{"compound": "interstitial H in the GeO2/Ge(001) interface region", "system": "0.8 Å into the amorphous GeO2 from interface 1, bonded to 1 O at charge +1, bonded to 1 O at charge -1", "method": "TASK", "remark": "one site in one model; a metastable level in HSE06; includes a wider rearrangement of the stack; the H stays a proton, with its electrons on the stack's own atoms; the same calculation in HSE06 missed its lab check", "(0/-1) charge transition level above the Ge VBM [eV]": 0.25}